Compound  Symmetry  Case  Functional  Remark  Result
SnTiS3Se  P3m1  Bi on the S site (Bi_S) (site 6 of 6), x_Bi = 5.56%  r2SCAN+D3(BJ)  -  lattice parameter a 3.606 Å; lattice parameter c 23.65 Å; mean distance between the dopant and its 3 nearest neighbours 2.946 Å; relative change in mean atomic volume 0.613 %
PNF2  Cmc2_1  Mo on the P site (Mo_P), sublattice concentration 1/8  r2SCAN+D3(BJ)  -  lattice parameter a 8.609 Å; lattice constant b 5.171 Å; lattice parameter c 5.000 Å; mean distance between the dopant and its 4 nearest neighbours 1.840 Å; relative change in mean atomic volume 3.692 %
Au3LaAs2  P-1  -  PBEsol  -  lattice parameter a 4.408 Å; lattice constant b 7.782 Å; lattice parameter c 8.347 Å; crystallographic density Dx 11.69 g/cm3; average nearest-neighbor distance 2.619 Å; shortest interatomic distance 2.508 Å
Pt12WMg3  P4/mmm  Sn on the Mg site (Sn_Mg) (site 1 of 2), sublattice concentration 1/6  r²SCAN  -  lattice parameter a 3.949 Å; lattice parameter c 15.73 Å; mean distance between the dopant and its 12 nearest neighbours 2.808 Å; relative change in mean atomic volume 0.898 %
YIr4Ge6  I-42m  -  r²SCAN  -  lattice parameter a 6.605 Å; lattice parameter c 8.956 Å; crystallographic density Dx 10.99 g/cm3; average nearest-neighbor distance 2.477 Å; shortest interatomic distance 2.397 Å
Hf3AlN  Cmcm  Ag substituting for Hf (14-fold site), 1 in 18  r²SCAN  -  lattice parameter a 3.269 Å; lattice constant b 11.38 Å; lattice parameter c 8.957 Å; mean distance between the dopant and its 2 nearest neighbours 2.474 Å; relative change in mean atomic volume 0.311 %
Sn3Ge3Si8  R3m  H on the Ge site (H_Ge) (site 3 of 3), sublattice concentration 1/9  r²SCAN  -  lattice parameter a 4.038 Å; lattice parameter c 69.31 Å; mean distance between the dopant and its 4 nearest neighbours 2.433 Å; relative change in mean atomic volume -2.213 %
Ti6C5O  C2/m  -  r²SCAN  -  lattice parameter a 5.291 Å; lattice constant b 9.159 Å; lattice parameter c 5.287 Å
Cu3BaO4  Cmmm  Sn on the Cu site (Sn_Cu) (site 2 of 2), sublattice concentration 1/12  r²SCAN  doubtful  lattice parameter a 5.523 Å; lattice constant b 11.01 Å; lattice parameter c 4.008 Å; mean distance between the dopant and its 4 nearest neighbours 2.171 Å; relative change in mean atomic volume 1.914 %
Zn2CuPd  P4/mmm  -  r²SCAN  -  lattice parameter a 3.863 Å; lattice parameter c 3.560 Å
Pt3SnS5Te3  P1  Se on the Te site (Se_Te) (site 3 of 3), sublattice concentration 1/6  rVV10  -  lattice parameter a 3.821 Å; lattice constant b 6.564 Å; lattice parameter c 11.51 Å; mean distance between the dopant and its 3 nearest neighbours 2.602 Å; relative change in mean atomic volume -1.565 %
orthorhombic perovskite VCaO3  -  Cl on the O site (Cl_O) (5-fold site), x_Cl = 4.17%  r²SCAN  -  lattice parameter a 5.491 Å; lattice constant b 7.506 Å; lattice parameter c 5.385 Å; mean distance between the dopant and its 2 nearest neighbours 2.292 Å; relative change in mean atomic volume 4.947 %
Al2NP  R3m  -  r2SCAN+D3(BJ)  -  lattice parameter a 3.444 Å; lattice parameter c 17.34 Å
Pd2PtHf  P4/mmm  Cu on the Pd site (Cu_Pd), x_Cu = 25%  r²SCAN  -  lattice parameter a 3.916 Å; lattice parameter c 4.099 Å; mean distance between the dopant and its 12 nearest neighbours 2.813 Å; relative change in mean atomic volume -0.997 %
tetradymite-type Bi2Te2Se  R-3m  Si substituting for Te, 1 in 14  r2SCAN+D3(BJ)  -  lattice parameter a 4.290 Å; lattice parameter c 30.41 Å; mean distance between the dopant and its 3 nearest neighbours 2.769 Å; relative change in mean atomic volume -2.487 %
ScZr4N4  I4/m  C substituting for N, 1 in 16  r²SCAN  -  lattice parameter a 7.280 Å; lattice parameter c 4.578 Å; mean distance between the dopant and its 6 nearest neighbours 2.284 Å; relative change in mean atomic volume 0.574 %